Simulation summary

| formula | case | functional | remark | result |
|---|---|---|---|---|
| wurtzite GaN with Gd on 33.3% of the cation sites | (0001) film at -3% biaxial strain, one quasi-random Ga32Gd16N48 cell | r²SCAN+rVV10 | - | effective coordination number of Ga 4.0; d_mean(Ga), bond length 1.955 Å; effective coordination number of Gd 4.0; d_mean(Gd), bond length 2.246 Å; effective coordination number of N 3.5; d_mean(N), bond length 2.001 Å |
| Ga-Nb co-doped m-ZrO2 (P21/c), 12.5 cat% Ga and 12.5 cat% Nb | relaxed lattice parameters and positions (zero stress), one Zr24Ga4Nb4O64 SQS, no configurational averaging | r²SCAN+rVV10 | - | effective coordination number of Ga 5.3; d_mean(Ga), bond length 1.989 Å; effective coordination number of Zr 6.5; d_mean(Zr), bond length 2.128 Å; effective coordination number of Nb 6.1; d_mean(Nb), bond length 2.023 Å |
| rock-salt GaN co-doped with 33.3 at.% Zn and 16.7 at.% Nb (cation basis) | relaxed lattice parameters and positions (zero stress), one Ga24Zn16Nb8N48 SQS, no configurational averaging | r²SCAN+rVV10 | - | effective coordination number of Ga 5.6; d_mean(Ga), bond length 2.103 Å; effective coordination number of Nb 5.2; d_mean(Nb), bond length 2.073 Å; effective coordination number of Zn 5.7; d_mean(Zn), bond length 2.195 Å |
| Sb-substituted wurtzite GaN (8.33% cation-site substitution) | relaxed lattice parameters and positions (zero stress), one Ga44Sb4N48 SQS, no configurational averaging | r²SCAN+rVV10 | - | effective coordination number of Ga 4.0; d_mean(Ga), bond length 1.955 Å; effective coordination number of Sb 3.1; d_mean(Sb), bond length 2.094 Å; effective coordination number of N 3.9; d_mean(N), bond length 1.961 Å |
| rock-salt GaN co-doped with 4.17 at.% Zn and 4.17 at.% Zr (cation basis) | relaxed lattice parameters and positions (zero stress), one Ga44Zn2Zr2N48 SQS, no configurational averaging | r²SCAN+rVV10 | - | effective coordination number of Ga 5.9; d_mean(Ga), bond length 2.109 Å; effective coordination number of Zr 6.0; d_mean(Zr), bond length 2.184 Å; effective coordination number of Zn 6.0; d_mean(Zn), bond length 2.195 Å |
| 16.7 cation% Sc-doped layered hexagonal GaN (buckling suppressed, dopants filling complete columns parallel to c) | no external stress, supercell composition Ga40Sc8N48 | r²SCAN+rVV10 | - | effective coordination number of Ga 3.8; d_mean(Ga), bond length 1.972 Å; effective coordination number of Sc 4.5; d_mean(Sc), bond length 2.115 Å; effective coordination number of N 3.9; d_mean(N), bond length 1.992 Å |
| layered hexagonal (held flat) GaN with Zr on 12.5% of the cation sites and compensating vacancies on 4.17% of the cation sites | stress-free, one quasi-random Ga40Zr6N48 cell | r²SCAN+rVV10 | - | effective coordination number of Ga 3.6; d_mean(Ga), bond length 1.949 Å; effective coordination number of Zr 4.4; d_mean(Zr), bond length 2.089 Å; effective coordination number of N 3.5; d_mean(N), bond length 1.966 Å |
| ZrO2 (polar orthorhombic, Pca2_1) co-doped with Ga on 3.12% and Sc on 3.12% of cation sites, with charge-compensating vacancies on 1.56% of the O sublattice | relaxed lattice parameters and positions (zero stress), one Zr30GaScO63 SQS, no configurational averaging | r²SCAN+rVV10 | - | effective coordination number of Ga 4.3; d_mean(Ga), bond length 1.930 Å; effective coordination number of Zr 6.6; d_mean(Zr), bond length 2.142 Å; effective coordination number of Sc 6.5; d_mean(Sc), bond length 2.143 Å |
| rock salt GaN with Zn on 8.33% of the cation sites and Hf on 8.33% of the cation sites | stress-free, one quasi-random Ga40Zn4Hf4N48 cell | r²SCAN+rVV10 | - | effective coordination number of Ga 5.9; d_mean(Ga), bond length 2.112 Å; effective coordination number of Hf 5.9; d_mean(Hf), bond length 2.169 Å; effective coordination number of Zn 5.9; d_mean(Zn), bond length 2.193 Å |
| orthorhombic antipolar Hf0.5Zr0.5O2 (space group No. 61, Pbca) containing gallium on 6.25% of its cation sites and charge-balancing oxygen vacancies on 1.56% of its O sites | in-plane lattice fixed to the polar phase's (001) plane at +2% biaxial strain, most stable orientation of this phase, one Hf15Zr15Ga2O63 special quasirandom structure | r²SCAN+rVV10 | - | effective coordination number of Ga 4.9; d_mean(Ga), bond length 1.986 Å; effective coordination number of Hf 6.8; d_mean(Hf), bond length 2.146 Å; effective coordination number of Zr 6.6; d_mean(Zr), bond length 2.154 Å |
| perovskite modification of NdGaO3 | stress-free Pnma structure | r²SCAN+rVV10 | not checked against measurements | effective coordination number of Ga 6; largest gallium shift from the ideal position 0.00 Å; largest oxygen shift from the ideal position 0.45 Å |
| gallium-doped tetragonal ZrO2 (space group P42/nmc) with Ga on 6.25% of its cation sites and compensating vacancies on 1.56% of its O sites | relaxed lattice parameters and positions (zero stress), one Zr30Ga2O63 SQS, no configurational averaging | r²SCAN+rVV10 | - | effective coordination number of Ga 4.0; d_mean(Ga), bond length 1.893 Å; effective coordination number of Zr 6.6; d_mean(Zr), bond length 2.148 Å; effective coordination number of O 3.2; d_mean(O), bond length 2.129 Å |